DFT results

DFT (PBEsol) gives Ca3Ag2AuPSb2 [Pm] an energy of mixing from Ca3Ag3PSb2 and Ca3Au3PSb2 in the P-6 structure of 0.249 meV/atom.